Relaxed structures from a DFT study of Fe on Zn's site at the Se core of the 30° Shockley partial in ZnSe (F-43m)

They can include metastable forms and reference structures, such as a clean host or a free molecule. Learned potentials proposed many of the starting structures, and made any amorphous part.

The defect in the dipole's cell (FeSe288Zn287, charge +3, net moment 5 μB), relaxed in r2SCAN:
576
Lattice="21.4935 -19.6491 0.9503 20.2659 19.6491 -1.1305 0 0 16.0278" pbc="T T T"
Zn 27.236 10.25 -0.513
Se 27.243 12.697 -0.472
Se 15.675 6.095 -0.387
Zn 24.955 6.975 -0.409
Se 17.979 9.376 -0.378
Se 24.937 9.42 -0.425
Zn 13.328 10.178 -0.443
Zn 20.293 10.204 -0.373
Se 13.356 12.649 -0.437
Zn 15.686 13.458 -0.363
Zn 22.616 13.491 -0.377
Zn 22.731 3.693 -0.268
Se 22.661 6.137 -0.349
Zn 17.996 6.923 -0.346
Se 20.308 12.657 -0.35
Se 22.656 15.942 -0.306
Zn 18.072 16.758 -0.265
Se 25.248 -0.42 -0.068
Zn 13.905 0.404 -0.067
Zn 20.657 0.417 -0.072
Zn 27.495 0.465 -0.092
Se 18.373 -0.423 -0.043
Se 23.122 -3.679 0.097
Zn 18.512 -2.87 0.1
Zn 25.434 -2.877 0.121
Se 16.214 -3.725 0.183
Se 30.206 -3.626 0.231
Zn 30.188 -6.127 0.321
Fe 11.617 -3.021 0.306
Se 13.956 -7.022 0.386
Zn 9.296 -6.209 0.551
Se 9.342 -3.722 0.629
Zn 32.559 -2.917 0.576
Se 37.234 -3.727 0.663
Zn 4.689 -2.857 0.78
Se 39.694 -0.43 0.808
Se 4.771 -0.41 0.907
Se 32.773 -0.42 0.861
Zn 9.136 0.445 0.906
Zn 37.413 0.412 0.86
Zn 2.499 0.44 0.967
Se 37.578 2.862 1.065
Zn 5.081 3.699 1.19
Zn 33.08 3.787 1.208
Se 9.82 2.766 1.25
Se 33.062 6.206 1.281
Zn 30.745 0.667 1.407
Zn 7.497 6.915 1.368
Se 30.751 3.033 1.456
Se 12.159 6.025 1.513
Zn 28.408 7.025 1.463
Se 28.405 9.456 1.478
Zn 12.213 3.543 1.571
Se 26.127 6.163 1.591
Zn 14.479 6.885 1.607
Se 14.489 9.352 1.567
Se 21.462 9.395 1.627
Zn 16.81 10.18 1.623
Zn 23.766 10.223 1.586
Se 16.837 12.642 1.641
Se 23.773 12.67 1.614
Zn 26.074 13.496 1.552
Se 16.949 2.847 1.715
Se 23.897 2.862 1.745
Zn 19.259 3.674 1.742
Zn 26.162 3.726 1.664
Se 19.18 6.121 1.662
Zn 21.487 6.947 1.653
Zn 19.155 13.472 1.66
Se 19.208 15.93 1.731
Zn 21.524 16.776 1.713
Se 21.8 -0.418 1.948
Se 28.708 -0.407 1.938
Zn 17.183 0.414 1.926
Zn 24.081 0.42 1.923
Se 14.89 -0.431 1.987
Se 24.233 -16.763 2.102
Zn 19.632 -15.946 2.136
Se 19.644 -3.686 2.119
Se 26.639 -3.669 2.147
Zn 15.041 -2.869 2.146
Zn 21.95 -2.868 2.093
Se 19.696 -13.495 2.214
Se 26.647 -13.496 2.208
Zn 22.016 -12.669 2.186
Se 22.038 -10.212 2.213
Zn 24.358 -9.401 2.219
Se 24.354 -6.939 2.191
Zn 19.71 -6.139 2.192
Zn 26.675 -6.142 2.232
Zn 28.965 -2.894 2.191
Zn 15.124 -12.665 2.308
Se 29.015 -10.257 2.298
Zn 17.425 -9.409 2.265
Se 17.4 -6.96 2.26
Se 31.355 -6.958 2.342
Se 12.721 -3.733 2.3
Se 15.112 -10.228 2.361
Zn 31.335 -9.442 2.39
Zn 12.758 -6.216 2.365
Zn 10.455 -9.41 2.493
Zn 33.691 -6.184 2.511
Se 10.443 -6.963 2.55
Se 33.739 -3.704 2.58
Se 5.834 -3.715 2.745
Zn 36.091 -2.906 2.671
Zn 8.103 -2.821 2.685
Zn 40.843 0.418 2.828
Se 8.233 -0.449 2.896
Se 36.241 -0.439 2.852
Zn 5.992 0.391 2.899
Zn 33.996 0.459 2.887
Se 1.369 -0.416 2.962
Zn 36.475 3.711 3.084
Se 6.259 2.848 3.172
Se 34.15 2.887 3.191
Zn 8.647 3.526 3.304
Zn 31.906 7.019 3.3
Se 8.67 6.031 3.359
Zn 29.553 3.826 3.474
Se 29.586 6.238 3.454
Zn 10.985 6.882 3.496
Se 11.004 9.361 3.453
Zn 27.23 10.248 3.496
Se 27.232 12.685 3.536
Se 13.438 2.799 3.618
Se 15.685 6.105 3.619
Zn 24.952 6.972 3.599
Se 17.986 9.383 3.628
Se 24.933 9.414 3.582
Zn 13.328 10.179 3.561
Zn 20.299 10.209 3.633
Se 13.357 12.65 3.569
Zn 15.686 13.459 3.645
Zn 22.624 13.495 3.628
Se 27.331 2.892 3.673
Zn 15.743 3.653 3.698
Zn 22.724 3.689 3.74
Se 22.659 6.133 3.659
Zn 18.002 6.929 3.658
Se 20.315 12.662 3.656
Se 22.671 15.946 3.699
Zn 18.076 16.758 3.746
Se 11.465 -0.538 3.785
Se 20.433 2.855 3.76
Se 18.324 -0.416 3.948
Se 25.248 -0.419 3.946
Zn 20.617 0.413 3.928
Zn 27.495 0.467 3.918
Zn 13.663 0.353 3.998
Se 20.762 -16.778 4.13
Zn 23.085 -15.939 4.11
Se 23.121 -3.679 4.111
Zn 18.456 -2.863 4.101
Zn 25.433 -2.876 4.131
Se 23.164 -13.485 4.184
Zn 18.562 -12.67 4.228
Zn 25.488 -12.668 4.205
Se 25.525 -10.208 4.224
Zn 20.884 -9.402 4.22
Se 20.865 -6.946 4.201
Se 27.865 -6.936 4.245
Zn 23.18 -6.138 4.189
Se 16.146 -3.685 4.173
Se 30.208 -3.627 4.237
Se 16.244 -13.493 4.303
Se 18.568 -10.219 4.266
Zn 27.853 -9.411 4.283
Zn 16.226 -6.136 4.253
Zn 30.19 -6.128 4.326
Zn 13.941 -9.405 4.362
Se 13.917 -6.956 4.371
Zn 11.537 -2.837 4.406
Se 11.623 -10.196 4.481
Zn 9.268 -6.148 4.578
Se 9.265 -3.72 4.634
Zn 32.56 -2.917 4.582
Se 37.236 -3.725 4.672
Zn 4.711 -2.854 4.776
Se 39.698 -0.431 4.827
Se 4.81 -0.404 4.897
Se 32.773 -0.419 4.867
Zn 37.416 0.41 4.872
Zn 2.532 0.436 4.966
Se 37.582 2.859 5.073
Zn 5.089 3.703 5.159
Zn 33.081 3.796 5.214
Se 33.062 6.216 5.286
Zn 7.499 6.93 5.326
Zn 30.747 0.672 5.412
Se 9.892 2.784 5.361
Se 30.753 3.038 5.462
Se 12.183 6.097 5.523
Zn 28.405 7.024 5.471
Se 28.401 9.454 5.486
Zn 10.217 0.319 5.643
Zn 12.201 3.635 5.558
Se 26.124 6.16 5.599
Zn 14.505 6.917 5.609
Se 14.501 9.378 5.574
Se 21.465 9.399 5.635
Zn 16.822 10.195 5.629
Zn 23.769 10.23 5.592
Se 16.846 12.654 5.648
Se 23.777 12.678 5.621
Zn 26.079 13.51 5.551
Se 16.948 2.856 5.724
Zn 19.254 3.678 5.749
Zn 26.156 3.723 5.671
Se 19.182 6.126 5.67
Zn 21.488 6.95 5.66
Zn 19.166 13.48 5.666
Se 19.224 15.937 5.739
Zn 21.543 16.782 5.719
Se 23.89 2.859 5.753
Se 28.713 -0.406 5.944
Zn 17.159 0.417 5.934
Zn 24.059 0.416 5.928
Se 14.88 -0.419 6.001
Se 21.772 -0.417 5.951
Se 24.243 -16.763 6.101
Zn 19.635 -15.948 6.144
Se 19.615 -3.678 6.116
Zn 21.927 -2.867 6.096
Se 19.7 -13.497 6.22
Se 26.65 -13.489 6.201
Zn 22.019 -12.671 6.193
Se 22.043 -10.215 6.219
Zn 24.362 -9.402 6.225
Se 24.358 -6.94 6.197
Zn 19.693 -6.131 6.197
Zn 26.678 -6.142 6.236
Se 26.643 -3.669 6.152
Zn 14.989 -2.856 6.182
Zn 28.968 -2.893 6.197
Zn 15.117 -12.635 6.313
Se 29.016 -10.246 6.289
Zn 17.413 -9.39 6.269
Se 31.358 -6.956 6.348
Se 17.377 -6.939 6.259
Se 12.716 -3.726 6.346
Se 15.094 -10.192 6.362
Zn 31.34 -9.441 6.391
Zn 12.743 -6.16 6.385
Zn 10.448 -9.401 6.499
Se 10.439 -6.965 6.549
Zn 33.694 -6.182 6.518
Se 33.74 -3.703 6.587
Zn 36.092 -2.906 6.679
Zn 8.139 -2.847 6.674
Se 5.844 -3.695 6.759
Zn 40.87 0.416 6.837
Se 8.212 -0.412 6.875
Se 36.238 -0.439 6.86
Zn 5.963 0.476 6.88
Zn 33.994 0.46 6.892
Se 1.404 -0.41 6.974
Zn 36.474 3.713 7.085
Se 6.262 2.904 7.166
Se 34.15 2.889 7.195
Zn 8.637 3.671 7.271
Zn 31.906 7.023 7.306
Se 8.658 6.13 7.352
Zn 29.553 3.827 7.481
Se 29.587 6.238 7.461
Zn 10.994 6.91 7.506
Se 11.01 9.384 7.466
Zn 27.23 10.253 7.5
Se 27.232 12.693 7.541
Se 13.443 2.848 7.612
Se 15.69 6.121 7.629
Zn 24.95 6.973 7.606
Se 17.99 9.389 7.636
Se 24.933 9.416 7.59
Zn 13.335 10.188 7.571
Zn 20.303 10.214 7.64
Se 13.362 12.658 7.578
Zn 22.631 13.503 7.634
Se 27.332 2.892 7.678
Zn 15.756 3.674 7.704
Zn 22.718 3.687 7.748
Se 22.656 6.133 7.667
Zn 18.008 6.936 7.667
Se 20.321 12.668 7.665
Zn 15.692 13.463 7.653
Se 22.688 15.955 7.711
Se 20.425 2.854 7.77
Zn 18.081 16.759 7.751
Se 11.465 -0.45 7.885
Se 25.248 -0.421 7.942
Zn 20.594 0.41 7.939
Zn 27.495 0.466 7.92
Se 18.295 -0.414 7.968
Zn 13.695 0.431 7.975
Se 20.771 -16.779 8.136
Zn 23.096 -15.943 8.11
Se 23.119 -3.681 8.106
Zn 18.448 -2.861 8.114
Zn 25.431 -2.878 8.133
Se 23.171 -13.488 8.19
Zn 18.563 -12.67 8.229
Zn 25.496 -12.672 8.206
Se 25.528 -10.21 8.23
Zn 20.885 -9.403 8.221
Se 20.864 -6.948 8.195
Se 27.866 -6.934 8.25
Zn 23.18 -6.139 8.191
Se 16.14 -3.676 8.196
Se 30.209 -3.625 8.243
Se 16.244 -13.49 8.296
Se 18.568 -10.219 8.259
Zn 27.855 -9.41 8.281
Zn 16.212 -6.127 8.264
Zn 30.192 -6.126 8.331
Zn 11.526 -2.834 8.323
Zn 13.932 -9.377 8.376
Se 13.898 -6.927 8.398
Se 11.622 -10.192 8.486
Zn 9.274 -6.16 8.565
Se 9.275 -3.721 8.644
Zn 32.561 -2.915 8.588
Se 37.241 -3.722 8.678
Zn 4.73 -2.843 8.78
Se 39.699 -0.429 8.825
Se 4.877 -0.389 8.917
Se 32.772 -0.418 8.873
Zn 9.435 0.42 8.909
Zn 37.417 0.413 8.874
Zn 2.575 0.433 8.984
Se 37.583 2.862 9.075
Zn 5.086 3.708 9.166
Zn 33.08 3.791 9.219
Se 9.785 2.838 9.307
Se 33.062 6.21 9.289
Zn 7.485 6.962 9.339
Zn 30.744 0.669 9.419
Se 30.752 3.035 9.467
Zn 12.148 3.583 9.532
Se 12.161 6.059 9.535
Zn 28.407 7.027 9.476
Se 28.405 9.458 9.49
Se 26.126 6.162 9.604
Zn 14.485 6.896 9.617
Se 14.494 9.362 9.584
Se 21.464 9.397 9.643
Zn 16.816 10.186 9.636
Zn 23.768 10.231 9.598
Se 23.781 12.681 9.63
Zn 26.083 13.515 9.555
Se 16.932 2.842 9.736
Zn 26.159 3.725 9.676
Se 19.176 6.117 9.679
Zn 21.483 6.947 9.668
Se 16.844 12.648 9.656
Zn 19.164 13.477 9.673
Se 19.223 15.934 9.746
Zn 21.542 16.778 9.725
Se 23.895 2.859 9.758
Zn 19.246 3.668 9.761
Se 21.792 -0.422 9.939
Se 28.709 -0.407 9.949
Zn 24.074 0.417 9.927
Se 14.787 -0.422 10.05
Zn 17.108 0.402 9.953
Se 24.247 -16.764 10.11
Zn 19.638 -15.948 10.146
Se 19.633 -3.689 10.111
Zn 21.94 -2.872 10.097
Se 19.701 -13.496 10.223
Se 26.649 -13.486 10.214
Zn 22.021 -12.671 10.196
Se 22.043 -10.215 10.222
Zn 24.363 -9.402 10.23
Se 17.39 -6.956 10.248
Se 24.357 -6.941 10.201
Zn 19.703 -6.141 10.197
Zn 26.678 -6.143 10.241
Se 26.641 -3.67 10.156
Zn 14.98 -2.864 10.197
Zn 28.966 -2.894 10.203
Zn 15.12 -12.652 10.311
Se 15.105 -10.212 10.349
Se 29.011 -10.221 10.301
Zn 17.422 -9.405 10.268
Zn 31.34 -9.429 10.402
Se 31.358 -6.947 10.357
Zn 12.722 -6.095 10.399
Se 12.654 -3.619 10.408
Zn 10.455 -9.4 10.503
Zn 33.695 -6.178 10.526
Se 10.439 -6.957 10.555
Se 33.74 -3.699 10.594
Zn 8.175 -2.886 10.679
Zn 36.093 -2.904 10.684
Se 5.864 -3.683 10.774
Zn 40.862 0.419 10.835
Se 8.359 -0.43 10.915
Se 36.239 -0.437 10.863
Zn 6.039 0.44 10.93
Zn 33.994 0.459 10.898
Se 1.395 -0.413 10.963
Zn 36.475 3.71 11.091
Se 6.247 2.882 11.18
Se 34.15 2.888 11.201
Zn 8.584 3.696 11.267
Zn 31.906 7.01 11.31
Se 8.645 6.144 11.359
Zn 29.553 3.822 11.486
Se 29.585 6.234 11.466
Zn 10.987 6.907 11.511
Se 11.006 9.38 11.472
Zn 27.227 10.241 11.504
Se 27.223 12.682 11.55
Se 13.377 2.77 11.63
Se 15.667 6.084 11.636
Zn 24.95 6.971 11.611
Se 17.98 9.373 11.643
Se 24.929 9.413 11.596
Zn 13.332 10.185 11.577
Zn 20.295 10.204 11.647
Se 13.359 12.655 11.584
Zn 22.625 13.495 11.642
Se 27.331 2.89 11.685
Zn 15.721 3.633 11.71
Se 22.657 6.133 11.673
Zn 17.99 6.917 11.672
Se 20.315 12.66 11.672
Zn 15.689 13.461 11.658
Se 22.681 15.949 11.719
Se 20.435 2.852 11.773
Zn 22.726 3.688 11.752
Zn 18.075 16.759 11.754
Se 18.349 -0.43 11.928
Se 25.249 -0.422 11.949
Zn 20.638 0.41 11.924
Zn 27.495 0.465 11.927
Se 20.769 -16.778 12.142
Zn 23.093 -15.941 12.116
Se 23.124 -3.682 12.113
Zn 18.481 -2.875 12.109
Zn 25.436 -2.88 12.14
Zn 13.801 0.421 12.131
Se 23.167 -13.487 12.197
Zn 18.564 -12.674 12.235
Zn 25.491 -12.668 12.216
Se 25.525 -10.207 12.24
Zn 20.887 -9.406 12.228
Se 20.867 -6.95 12.202
Zn 23.183 -6.141 12.198
Se 16.176 -3.719 12.167
Se 16.244 -13.494 12.302
Se 18.57 -10.223 12.266
Zn 27.851 -9.403 12.298
Se 27.864 -6.93 12.261
Zn 16.24 -6.17 12.259
Zn 30.19 -6.124 12.341
Se 30.207 -3.623 12.251
Zn 13.943 -9.426 12.358
Se 13.922 -6.975 12.352
Se 11.623 -10.206 12.488
Zn 11.561 -3.037 12.516
Zn 9.265 -6.201 12.574
Zn 32.56 -2.915 12.596
Se 9.263 -3.753 12.683
Se 37.236 -3.724 12.684
Zn 4.721 -2.854 12.794
Se 39.696 -0.429 12.826
Se 4.834 -0.399 12.899
Se 32.772 -0.419 12.88
Zn 37.414 0.412 12.88
Zn 2.537 0.435 12.972
Zn 9.315 0.481 12.976
Se 37.581 2.861 13.083
Se 11.557 -0.602 13.214
Zn 5.073 3.706 13.184
Zn 33.08 3.788 13.227
Se 9.767 2.86 13.292
Se 33.062 6.208 13.298
Zn 30.745 0.668 13.426
Zn 7.481 6.954 13.362
Se 30.751 3.034 13.475
Se 12.155 6.053 13.539
Zn 28.404 7.014 13.484
Se 28.396 9.445 13.497
Zn 12.155 3.586 13.572
Se 26.123 6.158 13.611
Zn 14.482 6.891 13.626
Se 14.49 9.356 13.589
Se 21.462 9.397 13.649
Zn 16.812 10.181 13.642
Zn 23.767 10.226 13.607
Se 23.774 12.675 13.639
Zn 26.075 13.497 13.567
Se 16.953 2.843 13.733
Zn 26.16 3.721 13.684
Se 19.177 6.123 13.684
Zn 21.486 6.949 13.674
Se 16.839 12.643 13.661
Zn 19.158 13.473 13.679
Se 19.212 15.931 13.75
Zn 21.527 16.779 13.729
Se 23.895 2.858 13.765
Zn 19.263 3.68 13.761
Zn 17.305 0.425 13.946
Zn 24.075 0.416 13.936
Se 15.046 -0.484 14.018
Se 21.791 -0.419 13.952
Se 28.709 -0.407 13.957
Se 24.236 -16.765 14.119
Se 19.642 -3.69 14.12
Zn 21.949 -2.869 14.104
Zn 19.636 -15.947 14.155
Se 19.699 -13.496 14.232
Se 26.644 -13.489 14.222
Zn 22.019 -12.671 14.205
Se 22.041 -10.214 14.232
Zn 24.362 -9.403 14.241
Se 24.356 -6.941 14.211
Zn 19.709 -6.143 14.205
Se 26.641 -3.671 14.167
Zn 15.112 -2.928 14.199
Zn 28.966 -2.894 14.212
Zn 15.121 -12.658 14.318
Se 29.009 -10.229 14.314
Zn 17.423 -9.414 14.277
Se 17.397 -6.964 14.261
Zn 26.677 -6.144 14.255
Se 15.103 -10.218 14.356
Zn 31.338 -9.436 14.412
Se 31.356 -6.953 14.364
Zn 12.784 -6.353 14.409
Se 12.818 -3.888 14.436
Zn 10.449 -9.444 14.511
Zn 33.692 -6.181 14.533
Se 10.444 -7.001 14.556
Se 33.738 -3.702 14.602
Zn 8.128 -2.88 14.689
Zn 36.091 -2.906 14.691
Se 5.843 -3.703 14.792
Zn 40.851 0.419 14.84
Se 8.145 -0.431 14.885
Se 36.239 -0.438 14.87
Zn 33.994 0.458 14.906
Se 1.382 -0.412 14.965
Zn 5.874 0.454 14.953
Zn 36.474 3.71 15.099
Se 6.227 2.882 15.196
Se 34.149 2.887 15.21
Zn 8.587 3.664 15.304
Zn 31.905 7.005 15.322
Se 8.645 6.116 15.375
Zn 29.553 3.82 15.495
Se 29.584 6.232 15.475
Zn 10.986 6.89 15.528
Se 11.004 9.366 15.479
Se 13.429 2.78 15.614
Se 11.641 -0.636 15.651
Se 27.331 2.89 15.693
Zn 15.755 3.648 15.716
Se 20.44 2.857 15.78
Zn 23.088 -15.94 16.131
Se 20.764 -16.778 16.151
Se 23.166 -13.486 16.206
Zn 18.562 -12.674 16.245
Zn 25.492 -12.674 16.231
Se 25.525 -10.212 16.25
Zn 20.884 -9.404 16.237
Se 20.865 -6.948 16.214
Zn 23.181 -6.138 16.207
Se 16.242 -13.495 16.313
Se 18.567 -10.222 16.279
Zn 27.853 -9.416 16.316
Se 27.864 -6.939 16.272
Zn 16.258 -6.178 16.279
Zn 13.956 -9.465 16.391
Se 11.624 -10.211 16.504
